Crystal & Space group & Theory & Result \\
\hline
HfIrGa & P$\bar{6}$2m & r²SCAN & absolute value of eQV_zz/h at the gallium nucleus 26.2 MHz; highest pure quadrupole resonance frequency of gallium 13.1 MHz \\
C7H2NBr2Cl & P21/m & r2SCAN+rVV10 & absolute value of eQV_zz/h at the nitrogen nucleus 3.89 MHz; highest pure quadrupole resonance frequency of nitrogen 3.01 MHz; EFG V$_{zz}$ (Br) 80.2 ×10²¹ V/m²; EFG asymmetry (Br) 0.13; absolute value of eQV_zz/h at the bromine nucleus 599 MHz; highest pure quadrupole resonance frequency of bromine 300 MHz \\
LuCu$_2$Si$_2$ & I4/mmm & r²SCAN & absolute value of eQV_zz/h at the copper nucleus 6.24 MHz; highest pure quadrupole resonance frequency of copper 3.12 MHz; EFG V$_{zz}$ (Si) 0.77 ×10²¹ V/m²; EFG asymmetry (Si) 0.00 \\
Cs3NaMn2Cl9 & P-3m1 & r2SCAN+U+rVV10 & absolute value of eQV_zz/h at the manganese nucleus 4.93 MHz; highest pure quadrupole resonance frequency of manganese 1.48 MHz \\
BaLuCuSe$_2$S & Cmcm & r²SCAN & absolute value of eQV_zz/h at the lutetium nucleus 222 MHz; highest pure quadrupole resonance frequency of lutetium 43.0 MHz; EFG V$_{zz}$ (Cu) 0.30 ×10²¹ V/m²; EFG asymmetry (Cu) 0.72; absolute value of eQV_zz/h at the copper nucleus 1.62 MHz; highest pure quadrupole resonance frequency of copper 0.877 MHz \\
Ba3Ta4O12 & Im-3m & r²SCAN & absolute value of eQV_zz/h at the tantalum nucleus 537 MHz; highest pure quadrupole resonance frequency of tantalum 115 MHz; EFG V$_{zz}$ (O) 2.04 ×10²¹ V/m²; EFG asymmetry (O) 0.60; absolute value of eQV_zz/h at the oxygen nucleus 1.27 MHz; highest pure quadrupole resonance frequency of oxygen 0.358 MHz \\
MgGa2Al2 & C2/c & r²SCAN & absolute value of eQV_zz/h at the aluminum nucleus 2.11 MHz; highest pure quadrupole resonance frequency of aluminum 0.611 MHz \\
Zr2SbSe2 & R-3m & r2SCAN+rVV10 & absolute value of eQV_zz/h at the antimony nucleus 81.4 MHz; highest pure quadrupole resonance frequency of antimony 24.4 MHz; EFG V$_{zz}$ (Se) 0.68 ×10²¹ V/m²; EFG asymmetry (Se) 0.00 \\
MgZnIn$_2$ & P4/mmm & r²SCAN & absolute value of eQV_zz/h at the zinc nucleus 1.37 MHz; highest pure quadrupole resonance frequency of zinc 0.412 MHz; EFG V$_{zz}$ (In) 3.49 ×10²¹ V/m²; EFG asymmetry (In) 0.38; absolute value of eQV_zz/h at the indium nucleus 65.2 MHz; highest pure quadrupole resonance frequency of indium 10.7 MHz \\
CsPbAsCl$_6$ & P312 & r2SCAN+rVV10 & absolute value of eQV_zz/h at the chlorine nucleus 22.9 MHz; highest pure quadrupole resonance frequency of chlorine 12.2 MHz \\
CaCuP & I41md & r²SCAN & absolute value of eQV_zz/h at the copper nucleus 60.0 MHz; highest pure quadrupole resonance frequency of copper 30.0 MHz; EFG V$_{zz}$ (P) -2.42 ×10²¹ V/m²; EFG asymmetry (P) 0.19 \\
Ti$_3$TaIn$_2$ & P$\bar{3}$m1 & r²SCAN & absolute value of eQV_zz/h at the indium nucleus 38.6 MHz; highest pure quadrupole resonance frequency of indium 6.44 MHz \\
Na$_2$CoMn$_2$S$_6$ & C2/m & r²SCAN & absolute value of eQV_zz/h at the cobalt nucleus 7.85 MHz; highest pure quadrupole resonance frequency of cobalt 1.53 MHz; EFG V$_{zz}$ (Mn) 0.89 ×10²¹ V/m²; EFG asymmetry (Mn) 0.57; absolute value of eQV_zz/h at the manganese nucleus 7.13 MHz; highest pure quadrupole resonance frequency of manganese 2.02 MHz \\
TaNiS$_5$ & Cmcm & r2SCAN+rVV10 & absolute value of eQV_zz/h at the tantalum nucleus 380 MHz; highest pure quadrupole resonance frequency of tantalum 79.9 MHz \\
NaLiSnF$_6$ & P$\bar{3}$1c & r²SCAN & absolute value of eQV_zz/h at the lithium nucleus 0.040 MHz; highest pure quadrupole resonance frequency of lithium 0.020 MHz; EFG V$_{zz}$ (Sn) 3.77 ×10²¹ V/m²; EFG asymmetry (Sn) 0.00; EFG V$_{zz}$ (F) 10.6 ×10²¹ V/m²; EFG asymmetry (F) 0.26 \\
Ta$_2$ZnAl & Amm2 & r²SCAN & absolute value of eQV_zz/h at the aluminum nucleus 6.33 MHz; highest pure quadrupole resonance frequency of aluminum 1.86 MHz \\
HfTiNi$_2$ & P2$_1$/m & r²SCAN & absolute value of eQV_zz/h at the titanium nucleus 8.70 MHz; highest pure quadrupole resonance frequency of titanium 1.80 MHz \\
Na$_2$Hf$_2$SnSe$_6$ & C2/m & r2SCAN+rVV10 & absolute value of eQV_zz/h at the hafnium nucleus 111 MHz; highest pure quadrupole resonance frequency of hafnium 22.9 MHz; EFG V$_{zz}$ (Sn) -2.91 ×10²¹ V/m²; EFG asymmetry (Sn) 0.23 \\
NaPaOS$_2$ & Cmcm & r²SCAN & absolute value of eQV_zz/h at the sulfur nucleus 2.69 MHz; highest pure quadrupole resonance frequency of sulfur 1.38 MHz \\
Mg$_2$Pt$_2$Zn & Immm & r²SCAN & absolute value of eQV_zz/h at the zinc nucleus 33.9 MHz; highest pure quadrupole resonance frequency of zinc 9.33 MHz \\
CsRb2CdBr5 & I4/mcm & r2SCAN+rVV10 & absolute value of eQV_zz/h at the rubidium nucleus 11.9 MHz; highest pure quadrupole resonance frequency of rubidium 5.98 MHz; EFG V$_{zz}$ (Cd) -3.33 ×10²¹ V/m²; EFG asymmetry (Cd) 0.00 \\
Ca3CoScO6 & R-3c & r2SCAN+U & absolute value of eQV_zz/h at the cobalt nucleus 7.82 MHz; highest pure quadrupole resonance frequency of cobalt 1.67 MHz; EFG V$_{zz}$ (Sc) -6.43 ×10²¹ V/m²; EFG asymmetry (Sc) 0.00; absolute value of eQV_zz/h at the scandium nucleus 34.2 MHz; highest pure quadrupole resonance frequency of scandium 7.33 MHz \\
La2Be2GeO7 & P-421m & r²SCAN & absolute value of eQV_zz/h at the beryllium nucleus 0.606 MHz; highest pure quadrupole resonance frequency of beryllium 0.320 MHz; EFG V$_{zz}$ (Ge) 3.04 ×10²¹ V/m²; EFG asymmetry (Ge) 0.00; absolute value of eQV_zz/h at the germanium nucleus 14.4 MHz; highest pure quadrupole resonance frequency of germanium 2.40 MHz \\
Ba$_4$Ga$_4$SnSe$_{12}$ & P$\bar{4}$2$_1$c & r2SCAN+rVV10 & absolute value of eQV_zz/h at the gallium nucleus 11.8 MHz; highest pure quadrupole resonance frequency of gallium 6.43 MHz; EFG V$_{zz}$ (Sn) -3.13 ×10²¹ V/m²; EFG asymmetry (Sn) 0.00 \\